Crystal, Method, Shortest Mg-Mg distance [Å], Shortest Mg-O distance [Å], Shortest O-O distance [Å]
Σ = 17 [1-10](223) symmetrical tilt boundary in NaCl-type MgO, r²SCAN, 2.60, 1.96, 2.61